Simulation summary

When La- and Ta-codoped o-HfO2 (Pca2₁), La at 6.25% and Ta at 6.25% of the cation sublattice (one Hf28La2Ta2O64 quasi-random supercell as a single-domain (001) film, equibiaxial strain of 0%, Voigt axes set with 1 on the long axis and 3 on the polarization vector counted from the fluorite structure) is calculated with GGA-PBEsol (remark: not checked against measurements), the piezoelectric tensor component e33 is -1.47 C/m2, the piezoelectric tensor component e31 is -1.75 C/m2, the piezoelectric tensor component e32 is -1.38 C/m2, the piezoelectric tensor component e15 is -0.24 C/m2 and the piezoelectric tensor component e24 is 0.71 C/m2.
We ran GGA-PBEsol on wurtzite AlN with Mg on 12.5% of the cation sites and Mo on 4.17% of the cation sites (stress-free, one quasi-random Al40Mg6Mo2N48 cell, single domain) (remark: not checked against measurements) and found that its piezoelectric tensor component e33 is 1.96 C/m2, its piezoelectric tensor component e31 is -0.64 C/m2, its piezoelectric tensor component e15 is -0.29 C/m2 and its thin-film piezoelectric stress constant e31,f (clamped) is -1.44 C/m2.